Computed values

- gaseous Ru(CO)4(PMe3)⁺, doublet, cation of: tetracarbonyl(trimethylphosphine)ruthenium: ωB97X-D3(BJ) minimum Ru–C distance between central atom and ligand 1.943 Å, longest Ru–C distance from the central atom to a ligand 1.991 Å, distance between the ruthenium and phosphorus atoms 2.363 Å, smallest angle between two Ru–C bonds at the same Ru atom 91 deg, max. bond angle C-Ru-C 166 deg, smallest ∠(C–Ru–P) 88 deg
- gaseous Ru(CO)4(CNMe), CNMe: methyl isocyanide: PBE0-D3(BJ) shortest Ru-C bond length (center to ligand) 1.934 Å, maximum centre–ligand Ru–C bond distance 1.992 Å, IAO net atomic charge on the central ruthenium atom 0.53 e, Bader charge of the central Ru atom 0.73 e
- gaseous RuCp(dmpd)⁺, doublet, cation of: (cyclopentadienyl)(2,4-dimethylpentadienyl)ruthenium: ωB97X-D3(BJ) minimum Ru–C distance between central atom and ligand 2.175 Å, longest Ru–C distance from the central atom to a ligand 2.243 Å, Cp-Ru-dmpd angle 164 degrees
- gaseous RuEt(CO)2⁻, singlet, anion of: dicarbonyl(ethyl)ruthenium: ωB97X-D3(BJ) minimum Ru–C distance between central atom and ligand 1.806 Å, longest Ru–C distance from the central atom to a ligand 2.125 Å, smallest angle between two Ru–C bonds at the same Ru atom 90 deg, max. bond angle C-Ru-C 162 deg
- gaseous Ru(CO)3(OH2), name: aquatricarbonylruthenium: ωB97X-D3(BJ) minimum Ru–C distance between central atom and ligand 1.832 Å, longest Ru–C distance from the central atom to a ligand 1.907 Å, centre-to-ligand Ru–O distance 2.211 Å, smallest angle between two Ru–C bonds at the same Ru atom 88 deg, max. bond angle C-Ru-C 141 deg, smallest ∠(C–Ru–O) 94 deg
- gaseous Ru(CO)2(PH3)⁺, doublet, cation of: dicarbonyl(phosphine)ruthenium: ωB97X-D3(BJ) minimum Ru–C distance between central atom and ligand 1.843 Å, longest Ru–C distance from the central atom to a ligand 1.979 Å, distance between the ruthenium and phosphorus atoms 2.389 Å, C–Ru–C angle 90 deg, smallest ∠(C–Ru–P) 89 deg, widest C–Ru–P angle 179 deg
- gaseous RuCp(dmpd)⁻, doublet, rearranged, anion of: (cyclopentadienyl)(2,4-dimethylpentadienyl)ruthenium: ωB97X-D3(BJ) (remark: the ion is at best metastable) distance between the closest pair of ruthenium and carbon atoms 2.045 Å
- gaseous RuCpEt(CO)2⁺, doublet, cation of: dicarbonyl(cyclopentadienyl)(ethyl)ruthenium: ωB97X-D3(BJ) minimum Ru–C distance between central atom and ligand 1.958 Å, longest Ru–C distance from the central atom to a ligand 2.250 Å, smallest angle between two Ru–C bonds at the same Ru atom 83 deg, max. bond angle C-Ru-C 99 deg, minimum C–Ru–Cp angle 111 deg, maximum C–Ru–Cp angle 130 deg
- gaseous RuCp(SiH3)(CO), name: carbonyl(cyclopentadienyl)(silyl)ruthenium: ωB97X-D3(BJ) minimum Ru–C distance between central atom and ligand 1.861 Å, longest Ru–C distance from the central atom to a ligand 2.259 Å, distance between the ruthenium and silicon atoms 2.182 Å, angle at Ru between C and the center of the Cp ring 131 deg, angle subtended at Ru by C and Si 90 deg, cyclopentadienyl–ruthenium–silicon angle 136 deg
- gaseous Ru(C6H6)(cod)⁺, doublet, cation of: (benzene)(1,5-cyclooctadiene)ruthenium: ωB97X-D3(BJ) minimum Ru–C distance between central atom and ligand 2.186 Å, longest Ru–C distance from the central atom to a ligand 2.270 Å, C6H6-Ru-cod angle 163 degrees
- gaseous Ru(C2Me2)(CO)4, C2Me2: 2-butyne: PBE0-D3(BJ) shortest Ru-C bond length (center to ligand) 1.928 Å, maximum centre–ligand Ru–C bond distance 2.195 Å, IAO net atomic charge on the central ruthenium atom 0.57 e, Bader charge of the central Ru atom 0.76 e
- gaseous RuCpH(CO)2: PBE0-D3(BJ) shortest Ru-C bond length (center to ligand) 1.856 Å, maximum centre–ligand Ru–C bond distance 2.273 Å, Ru-H bond distance, center to ligand 1.588 Å, IAO net atomic charge on the central ruthenium atom 0.55 e, Bader charge of the central Ru atom 0.70 e